Calculated properties

* Bi2InSbTe6, sheet: HSE03 (remark: doubtful) E_vac − E_VBM 5.49 eV
* CaZnO2 (P3m1), -4.5% biaxial strain in the (11-20) plane, other dimensions held: LDA (remark: without LO-TO splitting) highest phonon wavenumber at q = 0 (without LO–TO splitting) 597 cm-1
* AgAuNi2In8 (P422): PBEsol mean atomic volume 19.8 Å³/atom
* SrLa2HfO6 (P2_1/c), +3.6% shear, axes [001] and [010]: LDA strain energy 3.910 meV per atom, tangential stress 2.362 GPa
* AlBSb2 (R3m), +2.25% (0001) biaxial strain: LDA DOS near EF (about ±0.2 eV) 0.038 states/eV per atom
* Ag2CuAl9 (P4/mmm), +2.4% (001) biaxial strain: LDA DOS near EF (about ±0.4 eV) 0.363 states/eV per atom
* wolframite-type MnWO4, FM state: r2SCAN magnetic moment 0.83 Bohr magnetons per atom
* ZnSiO3 (Imm2), -2% (010) biaxial strain: PBEsol+D3 theoretical lowest direct bandgap 2.756 eV